{"formula": "amorphous InGaZnO4 (cooled at 3 K/ps)", "case": "O atom (neighbours Zn at 1.91 Å (which has 4 O), Zn at 1.93 Å (5 O), In at 2.10 Å (5 O); 3.64 Å from the defect) at an O vacancy holding one H (charge +1; as H on metal; the missing O was bonded to 2 In, 1 Ga and 1 Zn; nearest metals In at 2.1 Å, Zn at 2.2 Å, Ga at 2.2 Å, In at 2.8 Å and Ga at 3.3 Å)", "xc": "r²SCAN ΔSCF", "remark": "not checked against measurements; a learned potential made the glass; includes a lasting rearrangement of the glass; without the cell's charged background, about 0.2 eV higher per unit of positive charge", "core-level O 1s binding-energy shift (relative to its element's mean in the defect-free film) [eV]": -1.18}